Task: estimate the r²SCAN result for Zn<sub>2</sub>RhLa (Cmcm).
Answer: E<sub>form</sub> -0.60 eV per atom

Task: estimate the r2SCAN with spin–orbit coupling result for Mo<sub>2</sub>CoCsO<sub>8</sub> (C2/m).
Answer: valence-band spin splitting 0.00 meV, VB spin-splitting coefficient α 0.00 eV Å, spin splitting of the conduction band 0.00 meV and spin-splitting parameter α of the conduction band 0.00 eV Å